Calculated properties

Task: estimate the HSE06 hybrid DFT result for nitrogen vacancy (V_N) in the vicinity of the Al2O3/Al0.25Ga0.75N(0001) interface (interface 2: N-polar Al0.25Ga0.75N(000-1) against Al2O3, site 6.1 Å into Al0.25Ga0.75N with 1 Al and 3 Ga neighbours) (remark: one site in one model).
Answer: shortest distance across the vacancy, Ga-Ga (charge state 0) 2.95 Å and largest Hirshfeld spin of one atom, on Ga (charge state 0) 0.20 μB